Simulation summary

Crystal; Symmetry; System; Method; Remark; Result; measured
hexagonal ZrOsSi; P-62m; -; r²SCAN; -; "ρ 10.76 g cm⁻³; average nearest-neighbour interatomic distance 2.584 Å; unit-cell parameter a 6.651 Å; c-axis lattice parameter 3.742 Å; average Si-site bond length (9 nearest neighbors) 2.645 Å"; -
rhombohedral Mg2Pd3Si; R-3m; -; r²SCAN; -; computed electronic band gap 0.00 eV; -
MgCdF4; I41md; -; r²SCAN; -; static dielectric constant κ 6.7; -
L12 Pt3Ag; Pm-3m; +1% uniaxial strain along [110]; optB88-vdW; doubtful; density of states N(E) averaged over approximately E_F ± 0.2 eV 0.979 states/eV per atom; -
monoclinic Ti2Rh3Au; P2/m; -; GGA-PBEsol; -; "density of states N(E) averaged over approximately E_F ± 0.4 eV 0.662 states/eV per atom; ω_max(Γ) of the simulation cell 290.9 cm-1"; -
In4GaAl3As8; I-4m2; -; PET-MAD-S 1.6+D3(BJ) (machine-learned potential); -; "lowest ω_opt(Γ) (< 0 if imaginary) 45.04 cm-1; Tr(κ_L)/3 at 300 K 19.26 W/m-K; basal-plane (⊥ c) lattice thermal conductivity at T = 300 K 19.83 W/m-K; c-axis component of the lattice thermal conductivity tensor at 300 K 18.10 W/m-K; κ_l,avg (300 K, no isotope scattering) 19.32 W/m-K"; -
SrN6; Fddd; -; r²SCAN; -; ΔE_f -0.23 eV atom⁻¹; formation enthalpy 1.7 kcal/mol, or 0.0105 eV/atom
cubic Zn2Si; Fm-3m; -; HSE; -; computed electronic band gap 0.00 eV; -
tetragonal Sc3Cu2Zn; P4/mmm; -0.5% uniaxial strain along [110]; r²SCAN; -; average transverse strain 0.136 %; -
hexagonal Ba2Ag8ZnHg; P-6m2; -; BLYP; -; mean atomic volume 25.6 A^3/atom; -
monoclinic Ti2Nb4N3; Cm; -; r²SCAN; -; resistivity ρ at 300 K 35.0 μΩ-cm; -
V3Mo; Cmcm; -; r²SCAN; -; "electron-phonon coupling constant λ 0.869; mean free path of electrons at 300 K 2.820 nm"; -